{"formula": "orthorhombic Al3In3P2As3Sb", "sg": "Pmm2", "xc": "GGA-PBEsol", "formation energy per atom [eV per atom]": -0.27}
{"formula": "hexagonal MnPdCo6", "sg": "P-6m2", "xc": "PET-OMat-S (machine-learned potential)", "formation energy per atom [eV per atom]": 0.07}